DFT results

Task: estimate the r²SCAN+rVV10 result for AlN(0001) with every outermost Al singly capped (OH:H2O = 3:1), after adsorptive uptake of 1.0 HCl nm⁻² (simulation cell with a 1.00 nm² cross-section parallel to the surface) (remark: a rebuilt layer, which a real surface needn't reach; the polar slab has an unscreened field; the starting surface has a lower form).
Answer: number of back bonds broken in the simulation cell 3

Q: What does r²SCAN+rVV10 give for the initially clean α-Al2O3(1-102) surface after adsorption of 0.8 HBr molecules per nm² (simulation cell with a 1.22 nm² cross-section parallel to the surface)?
A: The number of back bonds broken in the simulation cell is 0.

Task: estimate the r²SCAN+rVV10 result for diamond(100)-(2×1), with one H on each dimer atom, after adsorbing 1.0 HF per nm² (1.01 nm² cell) (remark: a rebuilt layer, which a real surface needn't reach).
Answer: number of back bonds broken in the simulation cell 1

Q: What does r²SCAN+rVV10 give for initially bare Ta(110), after adsorbing 26.1 O per nm² (0.92 nm² cell) (remark: a rebuilt layer, which a real surface needn't reach)?
A: The number of back bonds broken in the simulation cell is 18.